At the r²SCAN+D3(BJ) level, Hg₂SbPO₄I₂ (Pm) (remark: doubtful: the cell and its end members may not have kept one structure) shows a mixing enthalpy with respect to P21/m HgSbO₂I and P21/m HgPO₂I of 20.80 meV/atom.